Computed values

(110) tetragonal Na₃BrI₂ surface (I4/mmm, tetragonal), 9.4 Å slab; r2SCAN meta-GGA; E_vac − E_CBM: 1.68 eV
(110) cubic PbS₂ surface (Pa-3, cubic), 9.7 Å slab; HSE06 hybrid DFT; E_vac − E_CBM: 2.99 eV
cotunnite (PbCl2) (Pnma), (110) surface, 5.4 Å film; HSEsol; E_vac − E_CBM: 2.89 eV
(010) double perovskite LiLa₂ReO₆ surface, 11.3 Å slab; DFT (PBEsol); E_vac − E_CBM: 3.75 eV